Calculated properties

Task: estimate the r²SCAN with semicore states result for a Zn atom (bonded to 4 O at 1.89 to 2.12 Å) in amorphous InGaZnO4 (defect-free, quenched sample 2) (remark: such values missed their lab check; a learned potential made the glass).
Answer: C_Q(⁶⁷Zn) 41.5 MHz